Computed values

## Pt4NiAg in P4/mmm
PBEsol+DMFT results
largest long-lived d-shell local moment in the paramagnetic state: 0.391 μB
maximum equal-time d-shell moment: 1.078 μB
quasiparticle mass enhancement: 1.308

## Co2PtCu2 in C2/m, Ag substituting for Cu, 1 in 14
PBEsol+DMFT results
remark: doubtful: the cells may differ in a second way, such as a distortion that only some of them made, so their differences needn't come from the stated change
largest long-lived d-shell local moment in the paramagnetic state: 1.493 μB
maximum equal-time d-shell moment: 1.823 μB

## Ba2CoSi2O7 in C2/c, neutral H interstitial, 24-atom cell
PBEsol+DMFT results
largest long-lived d-shell local moment in the paramagnetic state: 2.884 μB
maximum equal-time d-shell moment: 2.906 μB

## FeIn2S4 in I-42m, (101) surface, 9.9 Å film
PBEsol+DMFT results
largest long-lived d-shell local moment in the paramagnetic state: 3.268 μB
maximum equal-time d-shell moment: 3.354 μB

## ZrNbSb in Pnma, (100) surface, t_film = 3.7 Å
PBEsol+DMFT results
largest long-lived d-shell local moment in the paramagnetic state: 0.279 μB
maximum equal-time d-shell moment: 1.827 μB

## Pd4Pt2AlIn in I4/mmm
PBEsol+DMFT results
largest long-lived d-shell local moment in the paramagnetic state: 0.037 μB
maximum equal-time d-shell moment: 0.721 μB
quasiparticle mass enhancement: 1.036

## ilmenite LiNbO3
PBEsol+DMFT results
largest long-lived d-shell local moment in the paramagnetic state: 0.000 μB
maximum equal-time d-shell moment: 1.365 μB

## Co3Si in P6_3/mmc, substitutional Ge impurity at the Si site, site fraction 1/6
PBEsol+DMFT results
largest long-lived d-shell local moment in the paramagnetic state: 0.287 μB
maximum equal-time d-shell moment: 1.439 μB